Within PBEsol, a (110) slab of cerium silicide CeSi₂ (space group I4₁/amd) (10.0 Å slab) (remark: doubtful: the average over energy may be far from the value at the Fermi level itself, and can even change the other way) is found to have a density of states within about 0.2 eV of the Fermi level of 2.034 states/eV per atom.